[DD-r2SCANH with spin-orbit coupling] proustite Ag3AsS3: excess of the least direct gap over the band gap by DD-r2SCANH = 0.59 eV
[DD-r2SCANH with spin-orbit coupling] BiScO3 (space group C2/c): excess of the least direct gap over the band gap by DD-r2SCANH = 0.16 eV
[DD-r2SCANH with spin-orbit coupling] LuCuSe2 (space group P2/m): excess of the least direct gap over the band gap by DD-r2SCANH = 0.33 eV
[DD-r2SCANH with spin-orbit coupling] ordered Ge0.4Si0.6 (space group P41212, tetragonal): excess of the least direct gap over the band gap by DD-r2SCANH = 0.46 eV
[DD-r2SCANH with spin-orbit coupling] MgNb2O6 (space group P-3, trigonal): excess of the least direct gap over the band gap by DD-r2SCANH = 0.18 eV
[DD-r2SCANH with spin-orbit coupling] orthorhombic YF3: excess of the least direct gap over the band gap by DD-r2SCANH = 0.00 eV
[DD-r2SCANH with spin-orbit coupling] Cu2HgO4 (space group I41/a, tetragonal): excess of the least direct gap over the band gap by DD-r2SCANH = 0.02 eV
[DD-r2SCANH with spin-orbit coupling] ordered Rb0.5K0.5F (space group P63/mmc, hexagonal): excess of the least direct gap over the band gap by DD-r2SCANH = 0.00 eV
[DD-r2SCANH with spin-orbit coupling] CaLaAgHgO4 (space group P2/m, monoclinic): excess of the least direct gap over the band gap by DD-r2SCANH = 0.00 eV
[DD-r2SCANH with spin-orbit coupling] KNaB2Te2O10 (space group C2): excess of the least direct gap over the band gap by DD-r2SCANH = 0.00 eV
[DD-r2SCANH with spin-orbit coupling] orthorhombic CaHfO3: excess of the least direct gap over the band gap by DD-r2SCANH = 0.00 eV
[DD-r2SCANH with spin-orbit coupling] RbLiHfS3 (space group Cmcm, orthorhombic): excess of the least direct gap over the band gap by DD-r2SCANH = 0.19 eV
[DD-r2SCANH with spin-orbit coupling] spinel-type Li2MoO4: excess of the least direct gap over the band gap by DD-r2SCANH = 0.05 eV
[DD-r2SCANH with spin-orbit coupling] LiCu2Cd2In3Se8 (space group Pmm2, orthorhombic): excess of the least direct gap over the band gap by DD-r2SCANH = 0.00 eV
[DD-r2SCANH with spin-orbit coupling] ZnSiN2 (space group Pca21): excess of the least direct gap over the band gap by DD-r2SCANH = 0.33 eV
[DD-r2SCANH with spin-orbit coupling] In4AlAs5 (space group I-4): excess of the least direct gap over the band gap by DD-r2SCANH = 0.00 eV
[DD-r2SCANH] K2NiF4-type Ca2SiO4 (space group I4/mmm): excess of the least direct gap over the band gap by DD-r2SCANH = 0.83 eV
[DD-r2SCANH with spin-orbit coupling] GaAlO3 (space group R-3, rhombohedral): excess of the least direct gap over the band gap by DD-r2SCANH = 0.12 eV
[DD-r2SCANH with spin-orbit coupling] Li2PbGeS4 (space group I-42m, tetragonal): excess of the least direct gap over the band gap by DD-r2SCANH = 0.06 eV
[DD-r2SCANH with spin-orbit coupling] GaO (space group P63/mmc, hexagonal): excess of the least direct gap over the band gap by DD-r2SCANH = 0.07 eV
[DD-r2SCANH with spin-orbit coupling] Be3ZnPo4 (space group P-43m, cubic): excess of the least direct gap over the band gap by DD-r2SCANH = 0.00 eV
[DD-r2SCANH with spin-orbit coupling] CsCuWTe4 (space group I-4): excess of the least direct gap over the band gap by DD-r2SCANH = 0.40 eV
[DD-r2SCANH with spin-orbit coupling] TaIrSn (space group P42/mmc): excess of the least direct gap over the band gap by DD-r2SCANH = 0.21 eV
[DD-r2SCANH with spin-orbit coupling] Cu2HfI6 (space group P-1): excess of the least direct gap over the band gap by DD-r2SCANH = 0.09 eV
[DD-r2SCANH with spin-orbit coupling] Zn3Sn3As2P4 (space group I-42d, tetragonal): excess of the least direct gap over the band gap by DD-r2SCANH = 0.00 eV
[DD-r2SCANH with spin-orbit coupling] RbK3Cu12Se8 (space group R-3m, rhombohedral): excess of the least direct gap over the band gap by DD-r2SCANH = 0.00 eV
[DD-r2SCANH with spin-orbit coupling] Ca4ZnO5 (space group R-3m, rhombohedral): excess of the least direct gap over the band gap by DD-r2SCANH = 0.06 eV
[DD-r2SCANH with spin-orbit coupling] CuP15 (space group P-1, triclinic): excess of the least direct gap over the band gap by DD-r2SCANH = 0.06 eV
[DD-r2SCANH with spin-orbit coupling] CuSi2N3 (space group Cmc21, orthorhombic): excess of the least direct gap over the band gap by DD-r2SCANH = 0.29 eV
[DD-r2SCANH with spin-orbit coupling] 3R-MoSeS: excess of the least direct gap over the band gap by DD-r2SCANH = 0.61 eV
[DD-r2SCANH with spin-orbit coupling] BaAg2SiSe2S2 (space group C2): excess of the least direct gap over the band gap by DD-r2SCANH = 0.22 eV
[DD-r2SCANH with spin-orbit coupling] In2O3 (space group R-3m, rhombohedral): excess of the least direct gap over the band gap by DD-r2SCANH = 0.00 eV